At the DFT (r2SCAN) level, Ga4P2AsSb (Amm2) (+3% uniaxial strain along [100], other dimensions held) shows a calculated bandgap of 0.44 eV.
According to DFT (PBE), Pd3NiGe2Si2 (Pm) (under biaxial strain of +2% in the (001) plane) has a mean atomic volume of 15.6 Å³ per atom.
According to PW91, In2PAs (R3m) (+2.4% equibiaxial strain in (0001), other strain components zero) (remark: doubtful: it includes the strain energy of another functional's geometry) has a strain-induced change in total energy of 15.38 meV atom⁻¹.
According to DFT (PBEsol), GaAl2P3 (I-4m2) has a cell parameter a of 3.862 Å, a unit cell dimension c of 16.37 Å, a density ρ of 2.946 g/cm3, a ⟨dNN⟩ of 2.363 Å, a shortest Al–neighbor distance in the first coordination shell of 2.365 Å and a longest Al bond length in the first coordination shell of 2.367 Å.